Calculated properties

Task: estimate the DFT (PBEsol) result for W substituting for Zr in HfZrTi2N4 (space group Pmmm) (1 in 4) (remark: doubtful).
Answer: substitutional energy 3.2 eV